Computed values

bismuth scandate (Pnma), +3% strain along the [100] axis, no transverse cell relaxation by PBEsol => ⟨d_NN⟩ 2.154 angstrom, distance from scandium to the closest atom in its first coordination shell 2.115 angstrom, maximum distance from Sc to its first-shell neighbors 2.161 angstrom
ordered Ge0.5Si0.5O2 (Fmmm), lattice parameters set to SnSiO4 values by PBE => ⟨d_NN⟩ 1.743 angstrom, mean distance between the germanium site and the 4 closest atoms 1.834 angstrom
Sn3CdO4 (P4mm), lattice parameters set to Sn3ZnO4 values by rVV10 => ⟨d_NN⟩ 2.237 angstrom, mean distance between the cadmium site and the 4 closest atoms 2.214 angstrom
Al2MnAg (P4/mmm), lattice parameters set to Al2MnCu values by PBE => ⟨d_NN⟩ 2.533 angstrom, mean distance between the silver site and the 12 closest atoms 2.768 angstrom